DFT results

1. InAs (No. 136): r2SCAN+rVV10 shifted to the HSE06 gap ordinary refractive index at 589 nm 3.56, refractive index at 589 nm for light polarized along c 3.53 [lab value: InAs (F-43m): refractive index = 3.5 (approximate), refractive index = 3.52 (at 3444 nm)]